Formula & Space group & Case & Functional & Result \\
\hline
TaAs$_2$ & C2/m & biaxial ε$_∥$ = -2%, (001) plane & DFT (PBEsol) & E$_{strained}$ − E$_{unstrained}$ 14.74 meV/atom; avg. in-plane stress (+ = tension) -6.704 GPa \\
Co2Al5 & P63/mmc & -0.8% biaxial strain in the (11-20) plane & SevenNet-0 (machine-learned potential) & E$_{strained}$ − E$_{unstrained}$ 0.737 meV/atom; avg. in-plane stress (+ = tension) -1.071 GPa \\
Mn$_2$VGe & P4/mmm & biaxial ε$_∥$ = -2.4%, (100) plane & MACE-MPA-0 (machine-learned potential) & E$_{strained}$ − E$_{unstrained}$ 14.54 meV/atom; avg. in-plane stress (+ = tension) -8.444 GPa \\
Li$_2$RbBrCl$_2$ & Immm & uniaxial [010] strain of -1.6% & DFT (PBEsol) & E$_{strained}$ − E$_{unstrained}$ 0.491 meV/atom; stress along the uniaxial loading direction (positive for tension) -0.415 GPa \\
Zn2SiO4-V & Imma & -3% biaxial strain in the (001) plane & PET-OMAD-S (machine-learned potential) & E$_{strained}$ − E$_{unstrained}$ 17.11 meV/atom; avg. in-plane stress (+ = tension) -9.757 GPa \\
Sn$_3$TiS$_8$ & P3m1 & uniaxial [1-100] strain of -2% & r2SCAN+D3(BJ) & E$_{strained}$ − E$_{unstrained}$ 3.798 meV/atom; stress along the uniaxial loading direction (positive for tension) -2.704 GPa \\
Sn$_4$Co & P4/nbm & under biaxial strain of +1% in the (001) plane, other dimensions fixed & PET-MAD-S 1.6 (machine-learned potential) & E$_{strained}$ − E$_{unstrained}$ 2.544 meV/atom; avg. in-plane stress (+ = tension) 1.755 GPa \\
In2B2Al3As7 & R3m & -3% biaxial strain in the (0001) plane & GFN1-xTB (tight binding) & E$_{strained}$ − E$_{unstrained}$ 14.65 meV/atom; avg. in-plane stress (+ = tension) -3.889 GPa \\